With rev-vdW-DF2, we obtain for Al(iPr-amd)(CH3) adsorbed on Al/Ni-terminated NiAl(110) (iPr-amd: N,N'-diisopropylacetamidinate) a d(Al_ads–Ni_surf), shortest of 2.37 angstrom, a shortest Al-Al bond length at the adsorbate/surface interface of 2.95 angstrom, a d(N_ads–Al_surf), shortest of 2.17 angstrom, a r$_{max}$(Al–C), adsorbate-internal bonds of 2.45 angstrom, a longest C-C bond length in the adsorbate of 1.53 angstrom and a r$_{max}$(Al–N), adsorbate-internal bonds of 2.04 angstrom.